DFT results

Task: estimate the r2SCAN+U result for Magnéli phase V5O9 (P-1).
Answer: bulk modulus B 194 GPa

Q: What does r²SCAN give for cubic Ti<sub>5</sub>Fe<sub>3</sub> (Im-3m, no. 229)?
A: The volume per atom is 14.6 Å³ per atom.